DFT results

Compound  Symmetry  Case  Theory  Result
Y5Rh2Ag  No. 69  Cu-for-Ag substitution, site fraction 1/4  r2SCAN+SOC  DOS within ~0.4 eV of E_F 0.846 states/eV per atom
MnFe3PdNi5  No. 25  -  DFT (PBEsol)  DOS within ~0.4 eV of E_F 1.089 states/eV per atom; spin polarization ratio near the Fermi energy -13.65 %; G_Hill 75.95 GPa; Young's modulus (Voigt–Reuss–Hill average) 188.0 GPa; highest Γ-point phonon frequency of the simulation cell 295.6 cm^-1; maximum atom-resolved spin moment 2.755 μB
MnRh5Cu2  No. 139  neutral Rh antisite on the Mn site, 32-atom supercell  r2SCAN+rVV10  DOS within ~0.4 eV of E_F 1.060 states/eV per atom; spin polarization ratio near the Fermi energy 21.48 %; total magnetic moment per cell 7.481 μB; maximum atom-resolved spin moment 3.653 μB
Zr2TaRh  No. 123  -  r2SCAN+SOC  DOS within ~0.4 eV of E_F 0.832 states/eV per atom